r2SCAN+rVV10 gives the reaction S-S + HCl → S-Cl + H-S of one molecule with one S-S bond in amorphous GeS2 (at one 2.06 Å bond picked for a low product, with the attacked S bonded to 1 S and 1 Ge, and the leaving S to 1 S and 1 Ge at an angle of 114° to the bond) (remark: not checked against measurements; a learned potential made the glass) an energy of the pre-reaction complex relative to the gas-phase molecule and the bare glass of -0.45 eV.

HSE06 gives an iron-for-hafnium substitution (Fe_Hf) in hafnon (hafnium(IV) silicate) (charge -2, spin 2, about D2d symmetry, nucleus: O with 1 Si at 1.60 Å and 1 Hf at 2.03 Å, 2.39 Å from the atom with the most spin, mean of 4 alike) an isotropic ¹⁷O HFCC of -5.32 MHz, an anisotropic part b of the ¹⁷O hyperfine interaction (A∥ = a_iso + 2b) of -1.47 MHz, a ¹⁷O quadrupolar coupling constant CQ of -3.40 MHz, an EFG asymmetry parameter η of 0.13, a Voronoi spin population of the atom of 0.026 electrons and a l = 0 projected spin population in the atom's PAW sphere of 0.002 electrons.

harmonic transition-state theory on optB88-vdW//rev-vdW-DF2 predicts that the formation of Mo* and cyclo[CCHCHCHCHCH]* from Mo(cyclo[CCHCHCHCHCH])* on the Mo5Si3(110) surface terminated by Si atoms (remark: the same calculation in rev-vdW-DF2 missed its lab check on barriers; DFT didn't follow the whole path; the saddle is mainly another motion than the bond's breaking) has a log10 kf(200 °C) in s⁻¹ of -8.3, a log10 kf(300 °C) in s⁻¹ of -4.4, a log10 kf(400 °C) in s⁻¹ of -1.7 and a log10 of the backward rate constant in site⁻¹ s⁻¹ at 300 °C and unit coverages of 5.5.

harmonic transition-state theory on RPBE//rev-vdW-DF2 predicts that the elementary step Nb(CH3)3Cl2* → Nb(CH2)(CH3)2Cl2* + H* on NbSi2(10-12) (Si termination) with N(CH3)2 pre-adsorbed at 3.3 per nm² (1.53 nm² cell) (remark: the layer rearranges into a higher form than its reference, and a lower one may exist; the search may have missed a lower arrangement of the layer; may be too fast, as any rise to the separated fragments isn't counted; the reactant is unbound in this method, so this means little) has a log10 kf(200 °C) in s⁻¹ of 9.0, a log10 kf(300 °C) in s⁻¹ of 9.7 and a log10 kf(400 °C) in s⁻¹ of 10.2.

r2SCAN ΔSCF on r2SCAN+rVV10 geometries gives a surface O atom (bonded to H and Ga, and to Hf of the adsorbate; donating an H bond to O; level with the adsorbate-free surface's top heavy atom) beside reacted Hf(NMe2)4 (split into C6H18HfN3 (on O) and C2H7N (with H from the slab, with no bond to the surface)) on GaN(10-10) with one OH adsorbed at each top-layer Ga site and one H at each top-layer N site (coverage 1.01 per nm²) (remark: its lab check passed, but had no case like this; other products may be lower) an O 1s core ionization energy (relative to the vacuum level of the surface with no adsorbate, calibrated using one experimental peak) of 536.59 eV.

ωB97X-D3(BJ) predicts that the product complex (PC) of the gas-phase protolysis reaction Al(N(CH3)2)3 + N2H4 → Al(N(CH3)2)2(NH2NH) + HN(CH3)2 (singlet) has a S − ΣS(free reactants) at 298 K, 1 bar of -163.5 J/(mol K) and a total Hirshfeld charge of the reactant 1 fragment of 0.08 e.

RPBE ΔSCF on r2SCAN+rVV10 geometries gives a surface Al atom (bonded to 6 Ni and 4 Al, and to Mg of the adsorbate; 0.1 Å below the adsorbate-free surface's top heavy atom) beside adsorbed MgCp2 (with a ligand detached from its metal) on bare NiAl(110) (coverage 1.08 per nm²) (remark: its lab check passed, but had no case like this; partly dissociated, with a bond stretched by over 18%) an Al 2p3/2 core-level shift with respect to the substrate line of -0.11 eV.

r2SCAN molecular dynamics gives a recoiling O atom in indium gallium zinc oxide (InGaZnO4) (layered, Ga/Zn-ordered structure, axes b < a < c, bonded to 1 Ga and 3 In, 182-atom cell at 0 K, kicked along [-1 0.76 0.51], 20° from pointing at a bonded neighbour, on a line that passes 0.8 Å from the In atom 2.1 Å ahead) (remark: may be off, as a trajectory didn't conserve energy well) a maximum PKA displacement at a recoil energy of 29.7 eV of 4.51 Å.